Computed values

| formula | space group | method | result |
|---|---|---|---|
| Ca<sub>2</sub>ZrPt<sub>4</sub>Ge<sub>3</sub> | P-4m2, tetragonal | r²SCAN | permittivity at 633 nm (ε1) 4.1; permittivity at 633 nm (ε2) 16 |
| Cs4RbU3O12 | Im-3m | r²SCAN | magnetic moment 0.05 μB/atom |